Computed values

When the intermediate in the aqueous cleavage of the Ga-N bond of Ga(OH)F(H2O)-NHGa(OH)2(H2O) (a cluster model of GaN) by HCl (3 further explicit waters, etchant at 1 mol/L, its parts already together, a path on which the metal first binds the new group; at this point: with the bond whole and a new group other than water on the metal) is calculated with B3LYP-D4/C-PCM, the interatomic distance r(Ga-N) for the bond to the departing group is 1.952 Å, the d(Ga–Cl) of the new bond is 2.211 Å and the new bond–leaving group bond angle is 110 degrees.